DFT results

r²SCAN+rVV10 run on TiMoS2Te2 [P-6m2, hexagonal] finished: electronic density of states near the Fermi level (within about 0.2 eV) = 0.683 states/eV per atom, spin polarization near the Fermi level = 25.45 %, largest on-site spin moment = 0.114 μ_B
HSE06 hybrid DFT run on Ag2CdSiSSe3 [Cm, monoclinic], ε_biax = -1% in the (001) plane finished: calculated bandgap = 1.5 eV